Computed values

1. BaMgS2(001) slab [#59], d_slab = 9.4 Å: r2SCAN+D4+SOC calculated band gap 2.68 eV
2. Cd2HgSeTe2 [#5], neutral Se vacancy, 24-atom simulation cell, with respect to the elemental phases: MACE-MPA-0 (machine-learned potential) formation energy 1.21 eV
3. Mg2HgZnSeS3 [#8]: HSEsol energy of mixing from Mg2HgZnSe4 and Mg2HgZnS4 in the I-42m structure 3.697 meV/atom
4. Ca2ZnO3 [#71], neutral Ca-on-Zn antisite defect, 30-atom simulation cell, with respect to the elemental phases: SevenNet-l3i5 (machine-learned potential) formation energy -3.38 eV
5. In3Te2 [R-3m], (11-20) surface, 8.6 Å film: DFT (PBEsol) surface energy 0.35 J/m²
6. beta-SrGeP2O8: r2SCAN meta-GGA lattice constant a 7.851 Å, lattice constant b 5.091 Å, lattice constant c 7.349 Å
7. K2AgCoH6(11-20) slab [#164], d_slab = 11.2 Å: BLYP ionization potential 3.34 eV
8. Au3InGaSn [#11], neutral Sn vacancy, supercell size: 24 atoms: HSE06 hybrid DFT density of states within about 0.4 eV of the Fermi level 0.296 states/eV per atom